Calculated properties

DD-PBE0 on HSE06 geometries gives a vacancy of Ga next to interstitial H in InGaZnO4 (space group P2/m) (Ga and Zn ordered in rows, charge -1, spin 1/2, about C1 symmetry, nucleus: Zn with 4 O at 1.96 to 2.00 Å, 2.0 Å from the atom with the most spin) (remark: this charge is never the stable one; the isotropic part lacks core polarization) an isotropic hyperfine coupling constant of ⁶⁷Zn of -15.6 MHz and a ⁶⁷Zn anisotropic hyperfine constant b (A∥ = a + 2b) of -1.26 MHz.

rev-vdW-DF2 gives the reaction SiHN(C(CH3)(NCH(CH3)2))(CH(CH3)2)* → iPr-amd* + SiH* on Ni/Si-terminated NiSi(010) (axes b < a < c) (iPr-amd: N,N'-diisopropylacetamidinate) (remark: this method missed its lab check) a barrier height from the adsorbed reactant to the transition state of 0.17 eV.

r2SCAN+rVV10 gives HBr adsorbed on amorphous Al2O3 with 7.2 OH per nm² (coverage 0.90 per nm², intact) (remark: not checked against measurements; one small patch, and a learned potential made the glass; the surface is metastable, as it has a lower form; at best metastable, as a reacted form is lower in r2SCAN+rVV10) an E_slab+ads − E_slab − E_ads,free of -0.52 eV.

B3LYP-D4/C-PCM with no outer waters gives [Cu(C5H7NO4)(H2O)]⁻(aq) (distorted T-shaped, singlet, ligand bound by 1 amine N and 1 carboxyl O; ligand, in any protonation state: L-glutamate) a Cu–N(amine) distance of 1.972 Å, a Cu–O(carboxyl) bond length of 2.270 Å and a Cu–O(water) bond distance of 1.976 Å.

RPBE on rescaled r2SCAN geometries predicts that a substrate-free layer, 0.76 nm thick, parallel to the (100) plane of Rh (space group Fm-3m) (thickness: 4 atomic layers, top-side adsorbate: ordered F at 6.9 atoms/nm², temperature: 300 K, transport direction: [011]) (remark: not checked against measurements; functionals differ widely on its moments) has a width-normalized ballistic conductance of 13.8 G₀/nm, a specific ballistic conductance G_b/A of 1.39 ×10¹⁵ S/m², a ballistic conductance per unit area relative to bulk of 0.613, a relative conductivity σ/σ_bulk (constant-τ approximation, same τ for both) of 0.370 and a ballistic conductance ratio G/G_clean (same crystallographic direction) of 0.689.

LAK ΔSCF on r2SCAN geometries gives a Hf atom (bonded to 1 H at 1.95 Å and 5 O at 2.04 to 2.17 Å; bonded to the added H; 3.0 Å into the orthorhombic Hf0.5Zr0.5O2 from the electrode's outer plane that the polarization points towards) at interstitial H (2.5 Å into the orthorhombic Hf0.5Zr0.5O2 from the electrode's outer plane that the polarization points towards) in a stack of orthorhombic Hf0.5Zr0.5O2 capacitor with TiN(111) electrodes and an excess of 5.6 oxygen atoms per nm² (remark: atoms' shifts narrowly missed their lab check; one small model of the interface; the oxide has a head-to-head domain wall; without the defect, a final state screened by an electron from the metal, up to 1 eV under the poorly screened one; a final state screened by an electron from the metal, up to 1 eV under the poorly screened one; the frozen core made Hf's shifts 21% too large in test molecules) a change in the same atom's Hf 4f binding energy on introducing the defect of -0.14 eV.

rev-vdW-DF2 gives the reaction HCOOH* → HCO* + OH* on Mo(321) (remark: this method missed its lab check) a barrier height from the adsorbed reactant to the transition state of 0.24 eV and a transition-state energy relative to the gas-phase reactant of -1.52 eV.

ωB97M-V/SMD//B3LYP-D4 gives the aqueous cleavage of the Si-Si bond of SiF-Si at a corner of a ten-atom cage cut from silicon and capped with H, as on a (111) face (a cluster model of silicon) by water (3 additional explicit water molecules, pure water, associative mechanism) (remark: this method missed its lab check) an E_elec(RC) rel. to isolated reactants of -20.9 kJ mol⁻¹, an electronic energy change from the separated reactants to the first transition state (forming the Si-O bond) of 32.5 kJ mol⁻¹, an electronic energy of the intermediate adduct with respect to the isolated reactants of 21.1 kJ mol⁻¹, an electronic energy of the second transition state relative to the separated reactants (Si-Si breaks and 2 H transfers) of 60.8 kJ/mol and an E_el(product complex) − E_el(separated reactants) of -99.2 kJ mol⁻¹.

transition-state theory with Eckart tunneling on r2SCAN-D4//ωB97X-D3(BJ) predicts that the gas-phase protolysis Pt(MeCp)(CH3)3 + HI → Pt(CH3)3I + MeCpH (MeCpH: 1-methylcyclopentadiene) (remark: the same calculation in ωB97M-V missed its lab check on rates) has a log₁₀[k_∞(100 °C)/(cm³ molec⁻¹ s⁻¹)] of -19.0, a log₁₀[k_∞(200 °C)/(cm³ molec⁻¹ s⁻¹)] of -18.0, a log₁₀[k_∞(300 °C)/(cm³ molec⁻¹ s⁻¹)] of -17.2 and a log₁₀[k_∞(400 °C)/(cm³ molec⁻¹ s⁻¹)] of -16.7.

r2SCAN+rVV10 gives a gain peak (mostly the antisymmetric N-H stretch of hydrogen-bonded NH2 bonded to Al) in the infrared difference spectrum (after less before, reacting groups only, field normal to the surface, 20 cm-1 line width) of the step N-H* + Hf(NMe2)4 → N-Hf(NMe2)3* + HNMe2 on NH2/H-terminated AlN(10-10) (one NH2 on each surface Al, one H on each surface N) (computational cell 0.9 nm² in area) (remark: noisy force constants; the product may have lower forms) a vibrational frequency in the harmonic approximation of 3543 cm-1.

r2SCAN+rVV10 gives the reaction N-H* + Ru(PhEt)(Et-chd) → N-Ru(PhEt)(Et-chd·H)* (Ru(PhEt)(Et-chd) = (1-ethyl-1,4-cyclohexadiene)(ethylbenzene)ruthenium) on a-Si3N4 with 4.3 NH2/nm² and 4.3 NH/nm² (1.16 nm² of surface per supercell) (remark: this method missed its lab check on barriers; a lower path may exist; its edge-sharing tetrahedra may be unusually reactive; one patch of a glass that a learned potential made; the slab has a lower form) an apparent activation energy relative to the separated reactants of 0.80 eV.

HSE06 ΔSCF on r2SCAN+rVV10 geometries predicts that a C atom (in C7H15N2, which has no bond to the surface; bonded to H and 2 C) of reacted N,N'-dimethyl-2,4-pentanediimine (enamine) (turned into C7H15N2 (with H from the slab, with no bond to the surface)) on α-cristobalite SiO2(101) with 4.9 Q³ silanols/nm² (adsorption density 0.61 nm⁻²) (remark: its lab check passed, but had no case like this; other products may be lower) has an E_B(C 1s) (adsorbate-free surface E_vac = 0, calibrated to one experimental line) of 290.13 eV.

r2SCAN+rVV10 gives the α-PbO2-type polymorph of TiO2 with 2 substitutional Sc (Ti site) and 1 O vacancy per 8 TiO2 units (stress-free, lowest-energy arrangement identified) (remark: this method missed its lab check; the α-PbO2-type cell is partly reconstructed; these methods wrongly put other TiO2 phases below rutile; the α-PbO2-type cell's phonons weren't tested) a relative energy (rutile = 0) of -14.9 meV per formula unit.

r2SCAN+rVV10 gives wurtzite AlN with La on 16.7% of the cation sites ((0001) film at -2% biaxial strain, one quasi-random Al40La8N48 cell) a volume per cation of 23.05 Å³, an axial ratio of 1.655, a u_avg (wurtzite internal parameter) of 0.3766 and a σ_in-plane, mean (+ tensile, − compressive) of -7.4 GPa.

one-shot HSE06 on r2SCAN+rVV10 orbitals and geometries gives a free-standing (111) film of 5 cation layers cut from polar orthorhombic (Pca21) HfO2 (polar axis c, with 2 × (O replaced by 2 F) on each face per 45 Å² cell) (remark: not checked against measurements; it may have no barrier to the lower form; only metastable) an ionisation energy minus that of the adsorbate-free film (taken from the bulk valence band edge, mean of both sides) of 1.67 eV.

r2SCAN gives an O atom (bonded to 2 In, 1 Ga and 1 Zn; 3.31 Å from the defect) at an O vacancy holding one H (charge +1; as H on metal; the missing O was bonded to 2 In and 2 Zn; nearest metals In at 2.1 Å, In at 2.3 Å, Zn at 2.5 Å, Zn at 3.1 Å and In at 3.7 Å) in In-Ga-Zn oxide (amorphous, 2:1:2 metal atomic ratio) (remark: not checked against measurements; a learned potential made the glass; without the cell's charged background, about 0.2 eV higher per unit of positive charge; with the core hole its sign may differ) an initial-state ΔBE(O 1s) vs. the O mean in the defect-free film of 0.07 eV and an initial-state O 1s core-level binding energy shift relative to the same atom in the defect-free structure of -0.17 eV.

LAK on r2SCAN geometries gives an O atom (bonded to 2 In and 1 Ga; 2.89 Å from the defect) at an O vacancy holding one H (charge +1; as H on metal; the missing O was bonded to 2 In and 1 Ga; nearest metals Ga at 1.7 Å, In at 2.1 Å, In at 2.8 Å, Ga at 3.1 Å and Ga at 3.2 Å) in amorphous indium-gallium oxide (1:1 In:Ga) (remark: such values missed their lab check; a learned potential made the glass) a ¹⁷O quadrupole coupling C_Q (eQV_zz/h) of 4.91 MHz.

ωB97X-D3(BJ) predicts that gaseous GaCl3(C2H4)⁻ (doublet, anion of: trichloro(ethylene)gallium) has a distance from central Ga to ligand Cl of 2.221 Å, a shortest Ga–C bond length (central atom to ligand) of 2.010 Å, a longest centre–ligand distance r_max(Ga–C) of 2.864 Å, a smallest C2H4-Ga-Cl angle of 102 degrees, a largest C2H4-Ga-Cl angle of 128 degrees and a Cl–Ga–Cl angle of 108 deg.

RPBE predicts that the Σ5(740)/(810)[001] asymmetric tilt GB in fcc Al (remark: the same calculation in r2SCAN missed its lab check) has a γ_GB of 0.500 J m⁻².

scalar-relativistic PBE0 gives the krypton–iodine neutral-atom pair in isolation (lowest-lying state found, measured from the free-atom dissociation limit) (remark: not checked against measurements) an interatomic potential energy U(r) at r = 0.7 Å of 964.3 eV, an interatomic potential energy U(r) at r = 0.8 Å of 588.6 eV, an interatomic potential energy U(r) at r = 0.9 Å of 372.0 eV, an interatomic potential energy U(r) at r = 1 Å of 245.7 eV, an interatomic potential energy U(r) at r = 1.1 Å of 167.9 eV and an interatomic potential energy U(r) at r = 1.2 Å of 117.0 eV.

scalar-relativistic MP2 predicts that the fluorine–arsenic neutral-atom pair in isolation (head-on impact, CM-frame energies, lowest electronic state obtained) (remark: not checked against measurements) has a classical turning point at 1000 eV of 0.4193 Å.

scalar-relativistic PBE0 gives the nitrogen–vanadium neutral-atom pair in isolation (lowest-lying state found, measured from the free-atom dissociation limit) (remark: not checked against measurements) an interatomic potential energy U(r) at r = 0.1 Å of 11619.0 eV, an interatomic potential energy U(r) at r = 0.125 Å of 8127.4 eV, an interatomic potential energy U(r) at r = 0.15 Å of 5955.8 eV, an interatomic potential energy U(r) at r = 0.2 Å of 3452.8 eV, an interatomic potential energy U(r) at r = 0.25 Å of 2144.2 eV and an interatomic potential energy U(r) at r = 0.3 Å of 1412.7 eV.

RPBE ΔSCF on r2SCAN+rVV10 geometries gives a C atom (in C5MoO5; bonded to O and Mo; one of 5 alike) of reacted Mo(CO)6 (split into C5MoO5 (on Al and Ni) and CO (on Ni)) on clean NiAl(110) (adsorption density 1.08 nm⁻²) (remark: its lab check passed, but had no case like this; other products may be lower) a C 1s BE (vs. E_F, one-point calibration to experiment) of 285.94 eV.

r2SCAN gives Ge (space group Fd-3m) (under uniaxial strain perpendicular to (100), in-plane lattice parameters fixed) a lowest phonon frequency at 27% tensile strain (small-supercell wavevectors, translational modes excluded, negative if imaginary) of 1.82 THz.